| Crystal | Symmetry | Theory | Result | observed |
|---|---|---|---|---|
| TlBi2CuS4 | Cm | DFT-r2SCAN | density 6.72 g/cm3; E_hull (compound itself excluded from the hull) 21 meV atom⁻¹; cohesive energy (E_coh) 3.20 eV atom⁻¹ | - |
| LaIrGaSnSi | P4/nmm | DFT-r2SCAN | density 8.59 g/cm3; cohesive energy (E_coh) 5.12 eV atom⁻¹; DOS at EF 0.406 per eV per atom | - |
| Ca5Sb3F | Pnma | DFT-r2SCAN | density 3.86 g/cm3; E_hull (compound itself excluded from the hull) -57 meV atom⁻¹; cohesive energy (E_coh) 3.88 eV atom⁻¹ | - |
| ScInSn | I4_1/amd | DFT-PBE | density 6.57 g/cm3; E_hull (compound itself excluded from the hull) 6 meV atom⁻¹; cohesive energy (E_coh) 3.63 eV atom⁻¹; DOS at EF 0.48 per eV per atom | - |
| LiCrGeO4 | P2/m | r²SCAN+U | density 5.23 g/cm3; E_hull (compound itself excluded from the hull) 150 meV atom⁻¹ | LiCrGeO4 (spinel, Fd-3m): density = 4.72 g/cm³ (X-ray density) |
| AgNbSe3 | Cmcm | DFT-r2SCAN | density 6.78 g/cm3; E_hull (compound itself excluded from the hull) 33 meV atom⁻¹; cohesive energy (E_coh) 4.02 eV atom⁻¹; DOS at EF 0.05 per eV per atom | - |
| CsCu4TeSe2 | P4/mmm | DFT-r2SCAN | density 6.35 g/cm3; cohesive energy (E_coh) 3.39 eV atom⁻¹; DOS at EF 0.208 per eV per atom | - |
| ThB | Fm-3m | r²SCAN+rVV10 | density 9.69 g/cm3; cohesive energy (E_coh) 6.28 eV atom⁻¹; DOS at EF 1.125 per eV per atom | - |
| Ba3Sc2O5Se | P4/mmm | DFT-r2SCAN | density 5.47 g/cm3; E_hull (compound itself excluded from the hull) -13 meV atom⁻¹; cohesive energy (E_coh) 6.07 eV atom⁻¹ | - |
| TiGeO4 | P21/c | DFT-r2SCAN | density 5.16 g/cm3; E_hull (compound itself excluded from the hull) 45 meV atom⁻¹; cohesive energy (E_coh) 5.82 eV atom⁻¹ | - |
| La3Au4Ge4 | Immm | DFT-r2SCAN | density 9.96 g/cm3; E_hull (compound itself excluded from the hull) -2 meV atom⁻¹; cohesive energy (E_coh) 4.54 eV atom⁻¹; DOS at EF 0.33 per eV per atom | - |
| glaserite-type Rb3YV2O8 | - | DFT-r2SCAN | density 3.91 g/cm3; E_hull (compound itself excluded from the hull) -32 meV atom⁻¹; cohesive energy (E_coh) 5.54 eV atom⁻¹ | - |